Calculated properties

We ran PBEsol on HSE06 geometries on an O vacancy (charge +2; 1.7 Å into the amorphous Al2O3 from the interface; nearest its centre are O at 1.7 Å, Al at 1.8 Å and Al at 2.0 Å) in a stack of Al$_{2}$O$_{3}$/In$_{0.5}$Ga$_{0.5}$As(001) stack (cation-terminated substrate) (remark: atoms' shifts narrowly missed their lab check; one small model of the interface; the alloy is an ordered stand-in) and found that its initial-state shift in the 2p binding energy of one aluminum atom caused by the defect centered 2.3 Å away is 0.55 eV, its initial-state shift in the 1s binding energy of one oxygen atom caused by the defect centered 2.6 Å away is 0.81 eV, its initial-state shift in the 2p binding energy of one gallium atom caused by the defect centered 2.8 Å away is 0.10 eV, its defect-induced chemical shift of the oxygen 1s binding energy (initial state, one atom, lower-valued of 2 environments at 2.8 Å from the defect centre) is 0.82 eV, its defect-induced O 1s core-level binding energy shift (initial-state approximation, single atom at 2.8 Å from the defect centre, higher-valued of 2 groups there) is 1.09 eV and its initial-state shift in the 2p binding energy of one aluminum atom caused by the defect centered 3.2 Å away is 1.47 eV. When the reaction 1/2 [ScBr3]2(g) + 7/2 Si2Cl6(g) → ScSi(s) + 3 SiBrCl3(g) + 3 SiCl4(g) is calculated with ωB97M(2) with measured sublimation enthalpies and rev-vdW-DF2's formation energy of the solid (remark: the same calculation in ωB97M-V missed its lab check), the Δ$_{r}$H(298 K) is 0.68 eV. When the etch step (*C)2(*CF)CF + HF(g) → (*C)(*CF)CF2 + *CH (HF breaking the C-C back bond) on diamond(100)-(2×1), with one F on each dimer atom (1.01 nm² cell) is calculated with HSE06-D3(BJ)//r²SCAN+rVV10 with a CCSD(T) cluster correction (remark: not checked against measurements), the reactant adsorption energy (negative if bound) is -0.05 eV and the E$_{rxn}$ (product minus isolated reactants) is 4.95 eV. We ran r²SCAN on HSE06 geometries on fluorine on the oxygen site adjacent to zirconium on the aluminum site in alpha-alumina in R$\bar{3}$c (charge +1, spin 1/2, about C1 symmetry, nucleus: Al with 6 O at 1.83 to 1.98 Å, 3.56 Å from the atom with the most spin) (remark: the isotropic part lacks core polarization) and found that its ²⁷Al isotropic hyperfine coupling constant is 14.4 MHz and its ²⁷Al anisotropic hyperfine constant b (A∥ = a + 2b) is 0.97 MHz. When the reaction Ru(CH2CHCH2)2(cod)* → Ru(CH2CHCH2)(CH2CHCH)(cod)* + H* on Ru(0001) precovered with 10.1 H per nm² (1.59 nm² cell, cod: 1,5-cyclooctadiene) is calculated with harmonic transition-state theory on r²SCAN+rVV10//rev-vdW-DF2 (remark: the same calculation in rev-vdW-DF2 missed its lab check on clean surfaces' barriers; the search may have missed a lower arrangement of the layer; the barrier may be too low, as DFT didn't follow the whole path; any barrier to entering the layer is left out; may be too fast, as any rise to the separated fragments isn't counted), the log10(reaction probability per collision from the gas) at 300 °C, site blocking by the layer ignored is 0.0. We ran r2SCAN meta-GGA on Ag on Cd's site next to interstitial H in zinc-blende CdTe in F-43m (charge 0, C3v symmetry, atom: the defect's H, with 1 Te and 1 Ag as neighbours) and found that its bond angle θ(Te-H-Ag) is 180 °. When the reaction O-AlEt2* + H2O2 → O-AlEt(OOH)* + C2H6 (co-reactant's ligand exchange; following O-H* + AlEt3 → O-AlEt2* + C2H6; the grafted Al is bonded to one O and one OH of the surface) on (101)-oriented alpha-cristobalite SiO$_{2}$ with a silanol number of 4.9 OH/nm2 (all single silanols) (1.63 nm² cell) is calculated with transition-state theory on RPBE//r²SCAN+rVV10 (remark: r2SCAN+rVV10 missed its lab check on barriers), the log10 reaction rate (s⁻¹ per free site, from the gas, 1 Torr, 100 °C) is -3.1, the log10 reaction rate (s⁻¹ per free site, from the gas, 1 Torr, 200 °C) is -2.4, the log10 reaction rate (s⁻¹ per free site, from the gas, 1 Torr, 300 °C) is -1.9, the log10 reaction rate (s⁻¹ per free site, from the gas, 1 Torr, 400 °C) is -1.6, the log_10 k(100 °C) for barrier crossing by the adsorbed reactant (k in s⁻¹) is 3.3 and the log_10 k(200 °C) for barrier crossing by the adsorbed reactant (k in s⁻¹) is 5.3. We ran r²SCAN+rVV10 on the band of the rock of CH2 bonded to C and N (mixed with the rock of CH3 bonded to C; rock of CH3 bonded to N; the higher in wavenumber of 2 such; one mode per cell) at the reacting site before the step N-Hf(NH2)(NEtMe)2* + NH3 → N-Hf(NH2)2(NEtMe)* + HNEtMe (earlier: Hf(NEtMe)4 binds at N-H and loses NEtMe as HNEtMe, then NH3 replaces the grafted group's NEtMe with NH2, releasing HNEtMe) on β-Si$_{3}$N$_{4}$(0001) with 6.0 NH$_{2}$/nm² and 6.0 NH/nm² (1.5 nm² cell) (remark: not checked against measurements) and found that its per-cell infrared absorption intensity for light polarized normal to the surface is 0.0 km/mol.